{"compound": "tetragonal NbMoPd", "space_group": "P4/nmm", "method": "PET-OMAD-S (machine-learned potential)", "Voigt–Reuss–Hill shear modulus [GPa]": 66.19, "VRH-averaged elastic modulus E [GPa]": 180.0, "stiffness matrix element C11 [GPa]": 293.0, "stiffness matrix element C12 [GPa]": 199.8, "stiffness matrix element C13 [GPa]": 162.0, "stiffness matrix element C33 [GPa]": 295.2}
{"compound": "orthorhombic Li5Ag3", "space_group": "Cmmm", "method": "PET-OMat-S (machine-learned potential)", "remark": "doubtful: it relaxed to a cell whose proportions differ from the given one's by over 8%", "Voigt–Reuss–Hill shear modulus [GPa]": 9.42, "VRH-averaged elastic modulus E [GPa]": 25.69, "Poisson's ratio ν_H in the Hill approximation": 0.364, "polycrystalline P-wave velocity [km/s]": 3.119, "S-wave velocity of the polycrystalline material [km/s]": 1.442, "θ_D from elastic constants [K]": 190.3}
{"compound": "trigonal ordered Ba0.5Sr0.5AgP", "space_group": "P-3m1", "method": "PET-OMAD-S (machine-learned potential)", "Voigt–Reuss–Hill shear modulus [GPa]": 35.26, "VRH-averaged elastic modulus E [GPa]": 87.46, "stiffness matrix element C11 [GPa]": 123.9, "stiffness matrix element C12 [GPa]": 38.85, "stiffness matrix element C13 [GPa]": 31.21, "stiffness matrix element C33 [GPa]": 73.08}
{"compound": "hexagonal MnGa2Al6", "space_group": "P-62m", "method": "PET-OMat-S (machine-learned potential)", "Voigt–Reuss–Hill shear modulus [GPa]": 29.45, "VRH-averaged elastic modulus E [GPa]": 79.20, "stiffness matrix element C11 [GPa]": 154.7, "stiffness matrix element C12 [GPa]": 71.42, "stiffness matrix element C13 [GPa]": 61.45, "stiffness matrix element C33 [GPa]": 94.93}
{"compound": "CsNa2YCl6", "space_group": "R3", "method": "GGA-PBEsol", "Voigt–Reuss–Hill shear modulus [GPa]": 6.28, "VRH-averaged elastic modulus E [GPa]": 16.59, "stiffness matrix element C11 [GPa]": 23.83, "stiffness matrix element C12 [GPa]": 12.07, "stiffness matrix element C13 [GPa]": 10.34}
{"compound": "CaSnO2S", "space_group": "P4mm", "method": "MACE-MPA-0 (machine-learned potential)", "Voigt–Reuss–Hill shear modulus [GPa]": 38.82, "VRH-averaged elastic modulus E [GPa]": 99.75, "stiffness matrix element C11 [GPa]": 144.4, "stiffness matrix element C12 [GPa]": 53.86, "stiffness matrix element C13 [GPa]": 43.20, "stiffness matrix element C33 [GPa]": 128.2}
{"compound": "perovskite magnesium metagermanate", "space_group": "Pnma", "experiment": "MgGeO3 (ilmenite structure, R-3): longitudinal speed of sound = 7.97 km/s (polycrystal), transverse speed of sound = 4.21 km/s (polycrystal)", "method": "rigid-ion Morse (force field)", "Voigt–Reuss–Hill shear modulus [GPa]": 125.9, "VRH-averaged elastic modulus E [GPa]": 317.1, "Poisson's ratio ν_H in the Hill approximation": 0.259, "polycrystalline P-wave velocity [km/s]": 8.693, "S-wave velocity of the polycrystalline material [km/s]": 4.957, "θ_D from elastic constants [K]": 777.4}
{"compound": "tetragonal TaZnBi", "space_group": "I4/mmm", "method": "PET-OMat-S (machine-learned potential)", "Voigt–Reuss–Hill shear modulus [GPa]": 34.23, "VRH-averaged elastic modulus E [GPa]": 89.19, "stiffness matrix element C11 [GPa]": 124.3, "stiffness matrix element C12 [GPa]": 86.74, "stiffness matrix element C13 [GPa]": 47.09, "stiffness matrix element C33 [GPa]": 92.91}